Computed values

Within DFT (r2SCAN), one copper and one gallium atom with their lattice sites swapped in weberite Na2CuGaF7 (charge: 0) is found to have a formation energy of a close antisite pair of 0.41 eV.
Within DFT (r2SCAN), one rhodium and one vanadium atom with their lattice sites swapped in VRh (Cmmm) (charge: 0) is found to have a formation energy of a close antisite pair of 1.62 eV.
One carbon and one nitrogen atom with their lattice sites swapped in Al8C3N4 (R-3m) (charge: 0) was studied in DFT (r2SCAN), where its formation energy of a close antisite pair equals -1.80 eV.
One bismuth and one strontium atom with their lattice sites swapped in Aurivillius-phase strontium bismuth tantalate (Cmc2_1) (charge: 0) was studied in DFT (r2SCAN), where its formation energy of a close antisite pair equals 0.82 eV.
One germanium and one titanium atom with their lattice sites swapped in Ti3GeC2 MAX phase (charge: 0) was studied in DFT (r2SCAN), where its formation energy of a close antisite pair equals 4.86 eV.
One copper and one zinc atom with their lattice sites swapped in orthorhombic copper zinc silicon selenide (charge: 0) was studied in DFT (r2SCAN), where its formation energy of a close antisite pair equals 0.18 eV.
One calcium and one copper atom with their lattice sites swapped in Egyptian blue (CaCuSi4O10) (charge: 0) was studied in DFT (r2SCAN), where its formation energy of a close antisite pair equals 2.18 eV.
One copper and one gallium atom with their lattice sites swapped in CuGaCl4 (P-42c) (charge: 0) was studied in DFT (r2SCAN), where its formation energy of a close antisite pair equals 2.26 eV.
Within r²SCAN+rVV10, one bismuth and one germanium atom with their lattice sites swapped in Bi4GeTe7 (P-3m1) (charge: 0) is found to have a formation energy of a close antisite pair of 0.11 eV.
Al and Ni on each other's sites in BaNi2Al9 (P6/mmm) (charge: 0) was studied in DFT (r2SCAN), where its formation energy of a close antisite pair equals 2.57 eV.
One aluminum and one tungsten atom with their lattice sites swapped in Al2WO6 (P4_2/mnm) (charge: 0) was studied in DFT (r2SCAN), where its formation energy of a close antisite pair equals 1.64 eV.
Within DFT (r2SCAN), Bi and Rh on each other's sites in NiAs-type RhBi (P63/mmc) (charge: 0) is found to have a formation energy of a close antisite pair of 3.85 eV.
Within DFT (r2SCAN), one oxygen and one phosphorus atom with their lattice sites swapped in gamma-zinc phosphate (P2_1/c) (charge: 0) (remark: ends as another defect, in which an exchanged atom lies far from the site that it was given) is found to have a formation energy of a close antisite pair of 11.97 eV.
One nickel and one tin atom with their lattice sites swapped in Sc2Ni2Sn (P4/mbm) (charge: 0) was studied in DFT (r2SCAN), where its formation energy of a close antisite pair equals 1.58 eV.
Within DFT (r2SCAN), Co and U on each other's sites in CoUS3 (Pnma) (charge: 0) is found to have a formation energy of a close antisite pair of 2.56 eV.
Within DFT (r2SCAN), one indium and one zinc atom with their lattice sites swapped in Ir5ZnIn2B2 (P4/mbm) (charge: 0) is found to have a formation energy of a close antisite pair of 0.25 eV.
Within DFT (r2SCAN), one germanium and one silicon atom with their lattice sites swapped in Ni4GeSi3 (P2_1/m) (charge: 0) is found to have a formation energy of a close antisite pair of -0.03 eV.
One calcium and one tellurium atom with their lattice sites swapped in CaTe3O8 (C2/c) (charge: 0) was studied in DFT (r2SCAN), where its formation energy of a close antisite pair equals 1.49 eV.
Within DFT (r2SCAN), Pd and Si on each other's sites in SrPd2Si2 (I4/mmm) (charge: 0) is found to have a formation energy of a close antisite pair of 0.88 eV.
Hf and S on each other's sites in Hf2S (P63/mmc) (charge: 0) was studied in DFT (r2SCAN), where its formation energy of a close antisite pair equals 7.66 eV.
Within DFT (r2SCAN), one silver and one zinc atom with their lattice sites swapped in AgZn2GaSe4 (I-42m) (charge: 0) is found to have a formation energy of a close antisite pair of 0.32 eV.
Within DFT (r2SCAN), one copper and one tin atom with their lattice sites swapped in ZrCuSn (Pnma) (charge: 0) is found to have a formation energy of a close antisite pair of 1.65 eV.
Within DFT (r2SCAN), one gallium and one palladium atom with their lattice sites swapped in Pd3Ga7 (Im-3m) (charge: 0) is found to have a formation energy of a close antisite pair of 1.37 eV.
One cobalt and one iridium atom with their lattice sites swapped in Th8Co3IrSe4 (R-3m) (charge: 0) was studied in r²SCAN+rVV10, where its formation energy of a close antisite pair equals -0.08 eV.